First-principles data

With revPBE, we obtain for InSc3N4 [#12] (under biaxial strain of -0.5% in the (001) plane) a hole mass (harmonic mean over directions) of 0.590 m_e.
With DFT-PBE, we obtain for BeMgO2 [P3m1] a mean electron mass of 0.55 electron masses.
Calculations on Ga5In5CoLa2 [#119] with DFT (r2SCAN) yield a volume of 23.0 Å³ per atom.
Calculations on HfSSe [#12] with DFT (LDA) yield a calculated band gap of 0.28 eV.
Calculations on NaHF2 [#166] (under uniaxial strain of -2.4% in the [0001] direction) with DFT-PBEsol yield a static permittivity of 4.2.
With PBE+D3(BJ), we obtain for SnTi2TaSe8 [#10] a volume of 22.5 Å³ per atom.
With DFT-PBE, we obtain for AlGa2BAs4 [#6] (under uniaxial strain of +0.75% in the [100] direction) a hole mass (harmonic mean over directions) of 0.118 m_e, an energy relative to the unstrained cell of 0.351 meV/atom and a uniaxial stress, positive in tension of 0.750 GPa.
Calculations on Li4AgBr5 [I4/mmm] with vdW-DF-cx yield a hole mass (harmonic mean over directions) of 0.497 m_e.